{"compound": "GaLaNi2", "space_group": "P63/mmc", "system": "(10-10) surface, slab thickness = 14.4 Å", "method": "r2SCAN+rVV10", "near-Fermi-level density of states (DOS, window half-width ≈ 0.2 eV) [states/eV per atom]": 0.678}
{"compound": "F2MnO8P2V", "space_group": "P-1", "method": "r2SCAN", "computed widest DOS gap near the Fermi level EF [eV]": 0.740, "computed energy separation between the highest filled and lowest empty states [eV]": 0.740}